Computed values

## F-transfer step from adsorbed BHF2 to the Mo(321) surface, BHF2* → BHF* + F*
RPBE//rev-vdW-DF2 results
remark: not checked against measurements
reaction energy with each species adsorbed separately: -1.00 eV

## gas-phase bond fission of NbO2 yielding NbO + O
ωB97M-V//ωB97X-D3(BJ) results
remark: not checked against measurements
D_0: 6.37 eV

## orthorhombic tritantalum pentanitride, substitutional Cr on the Ta site (Cr_Ta), occupying 8f with 6 N neighbours at an average 2.09 Å
HSE06 results
remark: less sure for a partly filled d or f shell; this method missed its lab check
E(1+/0) - E_VBM: 0.37 eV
E_CBM - E(1+/0): 1.90 eV
E(0/1−) - E_VBM: 0.69 eV
E_CBM - E(0/1−): 1.58 eV
E(1−/2−) - E_VBM: 1.00 eV
E_CBM - E(1−/2−): 1.27 eV

## Ag at the coherent interface of Cu(111) with two sheets of h-BN, one solute atom per 0.66 nm², matched at 1:1 surface cells, rotated by 0°, BN strained by 0.7% and 0.7%
r²SCAN+rVV10 results
remark: not checked against measurements; an idealized interface, with no sites tried inside the BN
surface segregation energy, substitutional solute in bulk Cu to the Cu fracture surface, negative if bound: -0.58 eV

## F-43m GaAs host with silicon incorporated at 3.12% of the gallium lattice positions (6.9×10²⁰ cm⁻³), periodic dopants in charge state q = 0, undoped lattice parameters from r2SCAN, w/o SOC
LAK on r²SCAN geometries results
remark: the same calculation in HSE06 missed its lab check
optical band gap widening of the undoped host with the same number of electrons in the rigid-band model: 0.644 eV
optical mass m_opt of the unperturbed host bands filled to the same electron concentration: 0.212 m_e
bare plasma frequency ωp of the pristine host under rigid-band n-type doping to the same carrier density: 2.11 eV

## amorphous In-Ga-Zn oxide (In:Ga:Zn = 1:1:2), Zn atom (neighbours O at 1.93, 1.98, 2.00 and 2.02 Å; nearest metal In at 2.99 Å; 2.81 Å from the defect) at interstitial H (charge +1; as a hydroxyl; nearest metals Zn at 2.6 Å, In at 2.6 Å, In at 2.8 Å, Zn at 2.8 Å and Ga at 3.0 Å)
HSE06 ΔSCF on r²SCAN geometries results
remark: not checked against measurements; a learned potential made the glass; without the cell's charged background, about 0.2 eV higher per unit of positive charge
Zn 2p core-level binding energy shift relative to the Zn average in the defect-free film: 0.14 eV

## H in place of one W atom 2.2 Å below the W(110) surface, H sits at the side of the vacancy, whose formation is included
r²SCAN+rVV10 on rescaled rev-vdW-DF2 geometries results
remark: the same calculation in rev-vdW-DF2 missed its lab check on pure metals
substitution energy (H taken from gaseous ½ H2, W returned to solid W): 3.13 eV
E_segr from a like site at 4.4 Å depth to this site (negative if exothermic): -0.15 eV

## one added water molecule (whole or as two hydroxyls) in amorphous In-Ga oxide (In:Ga = 1:2), at a site beside a void where it rests at charge 0 as two hydroxyls, with O bonded to Ga at 1.85 Å, Ga at 2.02 Å, and O bonded to Ga at 1.84 Å, Ga at 1.87 Å
DD-PBE0 results
remark: a learned potential made the glass; not checked against measurements, and a related check on crystals missed; one site in one model
reaction energy for dissociation of the molecule into two hydroxyls: -1.42 eV

## a free-standing (001) film of 7 cation layers cut from α-PbO2-type (Pbcn) TiO2, indexed on a 4.5 × 5.5 × 4.9 Å cell, bare
r²SCAN+rVV10 results
remark: not checked against measurements
mean effective coordination number CN_eff for cation plane 1 from the top surface and its counterpart from the bottom surface: 4.3
mean effective coordination number CN_eff for cation plane 2 from the top surface and its counterpart from the bottom surface: 5.6
mean effective coordination number CN_eff for cation plane 3 from the top surface and its counterpart from the bottom surface: 5.5
mean effective coordination number CN_eff for cation plane 4 from the top surface and its counterpart from the bottom surface: 5.6

## fluorinated MgO(111), with 13.1 bridging F per nm², recoil ejection of MgF from the surface, kick along the outward normal to the group MgF as a whole with ligands that it shared with its neighbours, which has 3 Mg-O, 2 Mg-F and 2 F-Mg bonds to the surface and whose Mg lies 0.96 Å below the highest atom, 0.91 nm² cell at 0 K
r²SCAN results
mean length of its Mg-O bonds to the surface (before the kick): 2.10 Å
mean length of its Mg-F bonds to the surface (before the kick): 1.96 Å
mean length of its F-Mg bonds to the surface (before the kick): 1.96 Å
Mg-F bond length within the group (before the kick): 1.96 Å
group Bader charge q_Bader before recoil: 0.82 e
Bader charge on the kicked Mg atom before the kick: 1.68 e

## a-InGaZnO4 obtained at a quenching rate of 3 K ps⁻¹, O atom (bonded to 1 In, 1 Ga and 1 Zn; to 2 In, 1 Ga and 1 Zn without the defect; 3.58 Å from the defect) at an O vacancy (charge +2; the missing O was bonded to 1 In, 1 Ga and 1 Zn; nearest metals Zn at 2.3 Å, Zn at 2.8 Å, Ga at 3.0 Å, Ga at 3.0 Å and In at 3.2 Å)
HSE06 on r²SCAN geometries results
remark: such values missed their lab check; a learned potential made the glass
¹⁷O quadrupolar coupling constant C_Q: 3.78 MHz

## substitutional B on the Ta site in amorphous Ta2N, avg. over sites
PBEsol on r²SCAN geometries results
remark: not checked against measurements; a learned potential made the glass; some hops don't start from their lowest state; sites were chosen for an easy hop of the host's atom
vacancy exchange barrier with a neighboring Ta vacancy: 0.37 eV